When hexafluorobutadiene adsorbed on α-cristobalite SiO2(101) with 4.9 Si-CH3 per nm² (molecular adsorption, coverage 0.61 nm⁻²) is calculated with r²SCAN+rVV10 (remark: at best metastable, as a reacted form is lower in r2SCAN+rVV10), the adsorption-induced deformation energy of the surface is 0.01 eV, the adsorbate distortion energy is 0.00 eV, the interaction energy of the deformed adsorbate and surface is -0.34 eV and the change in nonlocal dispersion energy on adsorption is -0.27 eV.